Calculated properties

One NH3 molecule in a-As2Se3 (bottleneck of one cell, d(center–nearest atom) = 1.48 Å in the unperturbed host, guest–host d_min = 2.31 Å for H···Se) was studied in r2SCAN+rVV10 (remark: not checked against measurements; a learned potential made the glass; one of the path's saddles is unconfirmed, so the barrier may be too low; a lower path may be missing), where its barrier to permeation (highest point of the easiest path through the glass, relative to the free gas) equals 0.57 eV, its barrier to diffusion (highest point of the easiest path through the glass, relative to the lowest site) equals 1.13 eV and its zero-point correction to the barrier to permeation equals 0.06 eV.